Computed values

(21-30)-plane grain boundary in elemental Ru; LDA (Quantum ESPRESSO, on a learned potential's structure); EGB 2.101 J/m²